Calculated properties

1. BaCuCrTe₃ (Cmcm): r²SCAN+rVV10 resistivity times mean free path along worst axis 298 ×10⁻¹⁶ Ω m², spin polarisation of current 77 %